When Li$_2$PbGeTeS$_2$Se (space group #8) is calculated with optPBE-vdW (remark: doubtful: the cell and its end members may not have kept one structure), the E$_{mix}$ (ref. Li$_2$PbGeS$_3$Se and Li$_2$PbGeTe$_3$Se, both Cm) is 17.16 meV/atom.